First-principles data

Q: What does DFT (r2SCAN) give for the (010) surface of SnSiO4 (P21212) (4.9 Å film)?
A: The surface energy σ is 0.89 J/m2.

Q: What does GFN1-xTB (tight binding) give for zinc-blende GaP?
A: The highest phonon frequency at q = 0 for the cell used in the calculation is 314.7 cm⁻¹.

Task: estimate the DFT-LDA result for the (0 1 0) Mg$_5$ZnO$_6$ surface (Cmmm, #65) (6.3 Å film).
Answer: calculated E$_g$ (direct) 3.522 eV

Q: What does PBE+D3(BJ) give for Sb$_{S}$ (next to 3 Re) in SnReS$_4$ (P$\bar{6}$m2, #187) (1 in 16)?
A: The density of states within about 0.4 eV of the Fermi energy is 0.343 states/eV per atom.